DFT results

The etch step (*O)3Si(OCH3) + HF(g) + H2O(g) → (*O)2SiF(OCH3) + *OH + H2O(g) (HF breaking the Si-O back bond, with H2O as the proton's relay) on α-cristobalite SiO$_{2}$(101) at 4.9 OCH$_{3}$/nm² (simulation box with 1.63 nm² in-plane area) was studied in r²SCAN+rVV10 (remark: the product has a lower form), where its length of the new silicon–fluorine bond in the reaction product equals 1.60 angstrom and its length of the new oxygen–hydrogen bond in the reaction product equals 0.96 angstrom.

the third intermediate in the aqueous cleavage of the Ge-N bond of GeF3-NH2 (a cluster model of the oxidised surface of a nitride of Ge) by HCl (3 further explicit waters, etchant at 1 mol/L, its parts already together, associative path; at this point: adduct) was studied in B3LYP-D4/C-PCM, where its r(Ge–N_leaving) equals 2.017 angstrom.

Within PBEsol on HSE06 geometries, Pd on Si's site in zinc-blende SiGe in F-43m (an ordered alloy, charge -1, spin 1/2, about C1 symmetry, nucleus: Si with 4 Ge at 2.39 to 2.41 Å, 3.91 Å from the atom with the most spin) (remark: not the lowest state that a search found; the ground state is unsure; sensitive to the k-mesh; rough, as it's sensitive to the k-mesh; the isotropic part lacks core polarization) is found to have a ²⁹Si isotropic hyperfine coupling constant of -7.34 MHz and a silicon-29 dipolar hyperfine coupling constant (A∥ − A$_{iso}$)/2 of -1.18 MHz.

Within rev-vdW-DF2//r²SCAN+rVV10, the reaction OH* + tBuOH → OtBu* + H2O (surface group's replacement) on hydroxylated monoclinic HfO$_{2}$(-111), with 2.3 terminal OH and 2.3 bridging OH per nm² (simulation box cross-sectional area: 1.31 nm2) (remark: not checked against measurements; a lower path may exist; the barrier may be largely the molecule's release from another site) is found to have a ΔE‡ relative to the adsorbed reactants of 0.41 eV, a ΔE‡ relative to separated reactants of -0.87 eV, an activation barrier for the reverse reaction, starting from the adsorbed products of 0.01 eV and an effective barrier with desorption included (largest climb from any state to a later one along the reaction path) of 1.22 eV.

the formation of CH$_{3}$GeH$_{2}$SiH(CH$_{3}$)CH$_{3}$ from SiH(CH$_{3}$)$_{3}$ and GeH$_{2}$ via gas-phase insertion was studied in ωB97M-V//ωB97X-D3(BJ), where its ratio of the Eckart tunneling-corrected to the uncorrected rate constant for the highest TS at 100 °C equals 1.1, its ratio of the Eckart tunneling-corrected to the uncorrected rate constant for the highest TS at 200 °C equals 1.1, its ratio of the Eckart tunneling-corrected to the uncorrected rate constant for the highest TS at 300 °C equals 1 and its ratio of the Eckart tunneling-corrected to the uncorrected rate constant for the highest TS at 400 °C equals 1.

Within r2SCAN, an O atom (bonded to 1 Ga and 3 Zn; 3.40 Å from the defect) at an O vacancy holding one H (charge -1; as H on metal; the missing O was bonded to 3 In and 1 Zn; nearest metals In at 2.1 Å, In at 2.1 Å, In at 2.4 Å, Zn at 2.4 Å and Zn at 3.0 Å) in InGaZnO$_{4}$ with an amorphous structure (remark: not checked against measurements; a learned potential made the glass; it may ionize in a larger cell; metals trap two of the electrons, and in HSE06 such forms are almost never as stable as charge +1; without the cell's charged background, about 0.2 eV higher per unit of positive charge; with the core hole its sign may differ) is found to have a ΔE$_{B}$(O 1s, initial state) with respect to the pristine-film O average of 0.46 eV and an initial-state contribution to the O 1s binding energy shift, referenced to the same atom with no defect present of 0.02 eV.

Within TASK, a Ga vacancy near the interface of SiO$_{2}$ on the polar faces of Al$_{0.25}$Ga$_{0.75}$N (3.9 Å into the Al$_{0.25}$Ga$_{0.75}$N from interface 2 (N-face (000-1) Al$_{0.25}$Ga$_{0.75}$N against SiO$_{2}$), site bonded to 4 N) (remark: one site in one model; the defect moves or rebonds away from this site; includes a wider rearrangement of the stack; not converged with the cell's size; the same calculation in HSE06 missed its lab check) is found to have an effective correlation energy U_eff at charge state +3 of 1.05 eV.

Within r²SCAN+rVV10, Mg,W:Hf$_{0.5}$Zr$_{0.5}$O$_{2}$, orthorhombic Pbcn, 3.12% Mg + 3.12% W on cation sites (zero stress, one Hf$_{15}$Zr$_{15}$MgWO$_{64}$ special quasirandom structure (SQS)) (remark: not checked against measurements) is found to have a calculated bandgap (counting any defect levels) of 3.39 eV.

The band of the O-H stretch of weakly hydrogen-bonded OH bonded to Mo and Si (2 modes per cell) at the reacting site after the step O-H* + MoO2Cl2 → O-MoO2Cl* + HCl on 4H-SiC(0001) surface with each topmost Si atom terminated by one OH group (computational cell 1.0 nm² in area) was studied in PBEsol (remark: not checked against measurements; an idealized termination; the product may have lower forms; rough, from few k-points), where its IR band intensity per simulation cell (sum over both field directions parallel to the surface) equals 840 km/mol.

Within LAK on r²SCAN geometries, an In atom (with a share of the trapped electrons; neighbours O at 2.11, 2.12 and 2.13 Å; nearest metal Ga at 2.62 Å; 5.15 Å from the defect) at an O vacancy holding one H (charge -1; as H on metal; the missing O was bonded to 3 Ga; nearest metals Ga at 1.8 Å, Ga at 1.8 Å, Ga at 2.6 Å, Ga at 3.4 Å and Ga at 3.5 Å) in indium gallium oxide (amorphous, 1 In per 5 Ga) (remark: such values missed their lab check, which had only other elements; a learned potential made the glass; metals trap two of the electrons, and in HSE06 such forms are almost never as stable as charge +1; includes a lasting rearrangement of the glass) is found to have a quadrupole coupling constant C_Q of ¹¹⁵In of -294 MHz and an electric field gradient asymmetry parameter of 0.36.

the reaction MoI4* → MoI3* + I* on Si-terminated tetragonal MoSi2(112) precovered with 6.5 CH3 per nm² (1.24 nm² cell) was studied in harmonic transition-state theory on RPBE//rev-vdW-DF2 (remark: the surface itself rearranges; the layer has a lower arrangement that the search missed; the barrier may be far too high, as the path may not begin at the reactant's lowest pose; the layer rearranges into a higher form than its reference, and a lower one may exist; close to its periodic image, so may depend on the cell's size; may include a further rebuilding of the surface; getting through the layer probably has a higher barrier; may be too fast, as any rise to the separated fragments isn't counted; the reactant is unbound in this method, so this means little), where its 200 °C forward rate constant, log10(k/s⁻¹) equals -27.4, its 300 °C forward rate constant, log10(k/s⁻¹) equals -20.7 and its 400 °C forward rate constant, log10(k/s⁻¹) equals -16.0.

Within HSE06, Co on Hf's site in HfZrO4 in Cmmm is found to have a shortest Co–O separation, defect charge +3 of 1.75 angstrom, a cobalt displacement from the lattice site in the +3 charge state of 0.28 angstrom, a shortest Co–O separation, defect charge +2 of 1.80 angstrom, a cobalt displacement from the lattice site in the +2 charge state of 0.25 angstrom, a shortest Co–O separation, defect charge -1 of 2.01 angstrom and a cobalt displacement from the lattice site in the -1 charge state of 0.00 angstrom.

the aqueous conversion of [Ge(C2H5NO2)(OH)(H2O)]⁺ (trigonal pyramidal, singlet, ligand bound by 1 carboxyl O, protonated at amine N) to [Ge(C2H4NO2)(H2O)]⁺ (trigonal pyramidal, singlet, ligand bound by 1 amine N and 1 carboxyl O) (balanced by liquid water; ligand, in any protonation state: glycinate) was studied in r²SCAN-D4/SMD//B3LYP-D4 with no outer waters (remark: not checked against measurements), where its ΔG° at 25 °C equals 13.3 kJ/mol.

Within rev-vdW-DF2, AlHI(ads) → AlI(ads) + H(ads) on Al-terminated Ni$_{2}$Al$_{3}$(10-11) (remark: this method missed its lab check) is found to have an intrinsic activation energy of the surface step, from the adsorbed reactant of 0.32 eV.

a NH$_{2}$-treated C dangling bond (Si3 back-bonded) near the SiO$_{2}$/4H-SiC interface on the polar faces (interface 2 (SiO$_{2}$ on the carbon face, (000-1), of 4H-SiC), 1.0 Å into the 4H-SiC) was studied in TASK (remark: one site in one model; shallow levels aren't counted; a lower structure may be missing; its depth differs with its charge), where its stable charge state at the VBM of 4H-SiC equals 1 e and its stable defect charge in the n-type limit (E$_{F}$ = E$_{CBM}$) of 4H-SiC equals 0.00 e.

Hf migration by the vacancy mechanism in RuTi in Pm-3m (on Ti's site, paired with a vacancy of Ti) was studied in r2SCAN (remark: not checked against measurements; activation energies built on it missed their lab check), where its migration energy for three-dimensional diffusion equals 2.80 eV and its maximum saddle-point energy of the dopant-moving jumps, with the lowest dopant–vacancy pair as zero equals 2.80 eV.

The etch step (*N)2(*NH)SiH + HF(g) → (*N)(*NH)SiHF + *NH (HF breaking the Si-N back bond (to *N)) on β-Si$_{3}$N$_{4}$(0001) with surface Si-H and NH densities of 6.0 and 6.0 nm⁻² (simulation box with 1.50 nm² in-plane area) was studied in HSE06-D3(BJ)//r²SCAN+rVV10 (remark: r2SCAN+rVV10 missed its lab check on barriers), where its reaction barrier measured from the adsorbed initial state equals 0.99 eV, its E(TS) − E(separated reactants) equals 0.53 eV and its energy barrier for the reverse reaction equals 0.48 eV.

Within RPBE//rev-vdW-DF2, cyclo[CCCHCHCH] adsorbed on Al-terminated D023-ZrAl3(110) (remark: the same calculation in rev-vdW-DF2 missed its lab check) is found to have an E$_{form}$ using CH$_{4}$ gas and H$_{2}$ gas as references of 7.11 eV.

Within HSE06 on r²SCAN+rVV10 geometries, the 16-formula-unit cell of α-PbO$_{2}$-phase TiO$_{2}$ containing 1 Be and 2 Sb in place of Ti atoms (lowest-energy configuration found, zero stress, space group P1) (remark: not checked against measurements; the α-PbO2-type cell is partly reconstructed; the α-PbO2-type cell's phonons weren't tested) is found to have a calculated bandgap of 4.12 eV.

A surface Mo atom (bonded to 10 Mo, and to C of the adsorbate; level with the adsorbate-free surface's top heavy atom; one of 3 alike) beside intact adsorbed CH3 on adsorbate-free Mo (110) facet (0.89 nm⁻² coverage) was studied in RPBE ΔSCF on r²SCAN+rVV10 geometries, where its E$_{B}$(Mo 3d5/2) (E$_{F}$ = 0, calibrated to one experimental line) equals 227.74 eV and its ΔBE(Mo 3d5/2) vs. the substrate peak equals -0.15 eV.

A Zn atom (bonded to 4 O; 3.20 Å from the defect) at an O vacancy holding two H (charge 0; as two H on metals; the missing O was bonded to 3 Ga; nearest metals Ga at 1.7 Å, Ga at 1.9 Å, Ga at 2.1 Å, Zn at 2.9 Å and Ga at 3.0 Å) in gallium zinc oxide (amorphous, 5 Ga per 1 Zn) was studied in r2SCAN (remark: not checked against measurements; a learned potential made the glass; with the core hole its sign may differ), where its ΔE$_{B}$(Zn 1s, initial state) with respect to the pristine-film Zn average equals 0.12 eV and its initial-state contribution to the Zn 1s binding energy shift, referenced to the same atom with no defect present equals 0.21 eV.

The reaction W-O + H2 → W-H + H-O of one molecule with one W-O bond in amorphous WO3 (at one 1.7 Å bond picked for a low product, with the attacked W bonded to 4 O, and the leaving O to 1 W) was studied in transition-state theory on r²SCAN+rVV10 (remark: not checked against measurements; a learned potential made the glass; its cells are open ones, with large voids; reducing the cations instead may be far more favourable; the attacked bond doesn't fully break; no tunnelling or back reaction), where its log10 of the frequency factor in s⁻¹ at 25 °C, zero-point term included equals 11.6, its log10 of the frequency factor in s⁻¹ at 400 °C, zero-point term included equals 11.4 and its log10 of the frequency factor in s⁻¹ at 900 °C, zero-point term included equals 11.2.

Within LAK on r²SCAN geometries, an O atom (bonded to 3 In; to 4 In without the defect; 2.47 Å from the defect) at an O vacancy holding two H (charge +2; as one H on metal and a hydroxyl; the missing O was bonded to 4 In; nearest metals In at 2.1 Å, In at 2.3 Å, In at 2.3 Å, In at 2.7 Å and Zn at 3.7 Å) in amorphous In-Zn oxide (In:Zn = 2:1) (remark: such values missed their lab check; a learned potential made the glass) is found to have a ¹⁷O quadrupole coupling C_Q (eQV_zz/h) of 4.68 MHz.

Within r²SCAN ΔSCF on HSE06 geometries, a Zr atom (bonded to 1 H at 2.01 Å and 7 O at 2.08 to 2.48 Å; bonded to the added H; 4.9 Å into the amorphous ZrO2 from the interface) at interstitial H (charge -1; 5.2 Å into the amorphous ZrO2 from the interface) in a stack of amorphous ZrO2 on amorphous Al2O3 (remark: atoms' shifts narrowly missed their lab check; one small model of the interface; includes a wider rearrangement of the stack) is found to have a XPS binding-energy shift of Zr 3d from the same atom's defect-free value of -0.29 eV.

the reaction Hf(CH3O)(MeCp)2(CH3)(NH)* + H* → Hf(CH3O)(MeCp)2(NH)* + CH4* on Hf/N-terminated HfN(100) was studied in optB88-vdW//rev-vdW-DF2 (remark: the same calculation in rev-vdW-DF2 missed its lab check; a much lower path may exist), where its activation barrier with respect to the separately adsorbed reactants equals 2.43 eV.

Within harmonic transition-state theory on RPBE//rev-vdW-DF2, the reaction H2* → 2 H* on Ru(10-15) precovered with 2.4 PhEt per nm² (1.69 nm² cell, PhEt: ethylbenzene) (remark: an adsorbed state may be short-lived; it may split as it lands; getting through the layer probably has a higher barrier; no saddle, as the path falls straight to the products) is found to have a 200 °C forward rate constant, log10(k/s⁻¹) of 13.0, a 300 °C forward rate constant, log10(k/s⁻¹) of 12.9 and a 400 °C forward rate constant, log10(k/s⁻¹) of 12.6.

Within r²SCAN+rVV10, a bismuth adatom on gold (111) (remark: this method missed its lab check on metal adatoms) is found to have an adatom adsorption energy, E$_{ads}$ = E(slab+atom) − E(slab) − E(atom) of -3.014 eV.

Within r²SCAN+rVV10, a surface Cu atom (bonded to O, and to I of the adsorbate; 0.6 Å below the adsorbate-free surface's top heavy atom; one of 2 alike) beside reacted SiH2I2 (split into H2ISi (on Cu and O) and I (on Cu)) on clean (111) surface of Cu$_{2}$O (0.81 nm⁻² coverage) (remark: another termination may be more stable; the surface is metastable, as it has a lower form; includes a rearrangement of the slab; other products may be lower) is found to have a d(Cu–O) of 1.88 angstrom and a substrate–adsorbate bond distance d(Cu–I) of 2.47 angstrom.

Within r2SCAN, Ga on As's site next to interstitial Li in zinc-blende GaAs in F-43m (charge -1, C3v symmetry, local vibrational mode: the highest of 3, mainly a stretch of Ga-Li) is found to have a wave number within the harmonic approximation of 416 cm-1, an ω$_{harm}$ (64-site cell, 1 k-point) of 414 cm-1 and a harmonic frequency with ⁶Li replacing ⁷Li at the defect's Li site of 445 cm-1.

Within LAK ΔSCF on r²SCAN geometries, a Ga atom (neighbours O at 1.82, 1.86, 1.88 and 1.91 Å; nearest metal Zn at 2.98 Å; 2.56 Å from the defect) at interstitial H (charge +1; as a hydroxyl; nearest metals Ga at 2.4 Å, Ga at 2.5 Å, Ga at 2.6 Å, In at 2.8 Å and Zn at 2.8 Å) in amorphous 2:3:1 indium-gallium-zinc oxide (remark: not checked against measurements; a learned potential made the glass; without the cell's charged background, about 0.2 eV higher per unit of positive charge) is found to have a ΔE$_{B}$(Ga 2p) with respect to the pristine-film Ga average of 0.21 eV.

the dissociation of adsorbed (CH3)2NNH2 into adsorbed CH3N(CH2)NH2 and H on PF3-precovered Ir(111) (2.9 PF3 per nm²) (1.03 nm² cell) was studied in harmonic transition-state theory on r²SCAN+rVV10//rev-vdW-DF2 (remark: the same calculation in rev-vdW-DF2 missed its lab check on clean surfaces' barriers; may be too fast, as any rise to the separated fragments isn't counted), where its 200 °C forward rate constant, log10(k/s⁻¹) equals 4.4, its 300 °C forward rate constant, log10(k/s⁻¹) equals 5.9 and its 400 °C forward rate constant, log10(k/s⁻¹) equals 6.9.

An In atom (neighbours O at 2.05, 2.11, 2.12, 2.22 and 2.26 Å; nearest metal Zn at 3.01 Å; 2.66 Å from the defect) at interstitial H (charge +1; as a hydroxyl; nearest metals Ga at 2.6 Å, In at 2.7 Å, In at 2.8 Å, In at 2.9 Å and Zn at 3.3 Å) in amorphous 5:1:6 indium-gallium-zinc oxide was studied in HSE06 on r²SCAN geometries (remark: such values missed their lab check, which had only other elements; a learned potential made the glass), where its quadrupole coupling constant C_Q of ¹¹⁵In equals -231 MHz and its electric field gradient asymmetry parameter equals 0.58.